When FeScO3 (R32) is calculated with DFT (PBEsol), the incompressibility is 188 GPa. We ran DFT (PBE) on orthorhombic Fe4Co (Fmmm) (uniaxial [010] strain of -2%) and found that its longest Co–neighbour distance in the first coordination sphere is 2.460 Å and its avg. transverse strain εT is 0.596 %. We ran DFT (PBEsol) on Cd3SnS4 (R-3m) (on the lattice of Cd3GeS4) and found that its average DOS within approximately ±0.2 eV of the Fermi level is 0.156 states/eV per atom. We ran PET-OMAD-S (machine-learned potential) on CuAlSiSe4 (I-4) and found that its mean atomic volume is 22.0 Å³ per atom.